Computed values

At the r2SCAN + SOC level, MgCdS₂ (space group R3̄m, #166) shows a valence spin splitting of 0.00 meV, a valence spin splitting coefficient α of 0.00 eV Å, a conduction spin splitting of 0.00 meV and a conduction spin splitting coefficient α of 0.00 eV Å.
At the r2SCAN+U level, MnIn(BF4)F2 (space group C2) shows a quadrupole coupling size (In) of 250 MHz, a highest NQR line (In) of 41.2 MHz, a field gradient Vzz (B) of 0.105 ×10²¹ V/m², a field gradient's asymmetry (B) of 0.11, a quadrupole coupling size (B) of 0.103 MHz and a highest NQR line (B) of 0.051 MHz.